DFT results

formula; functional; remark; energy difference between substitutional Zr and the most stable state of Zr there [eV]; energy of the Zr–vacancy complex on Ru sites above the most stable Zr configuration there [eV]
grain-boundary diffusion of Zr along the (11-22)[1-100] symmetric tilt boundary of hcp Ru; RPBE; the same calculation in r2SCAN missed its lab check; 0.00; 1.33